Computed values

compound	symmetry	system	method	remark	heat of solution without zero-point correction [eV]	dissolution energy including zero-point vibrational energy [eV]
titanium aluminum nitride TiAlN₂	#141	Brᵢ, most stable site, Br replaces N and kicks it off its lattice site, Br bonded to 3 Al, 3 Ti and 8 N, displaced N off-lattice, Br referenced to Br₂ gas	r2SCAN	not checked against measurements; the small cell strains the interstitial, raising its energy	10.01	10.05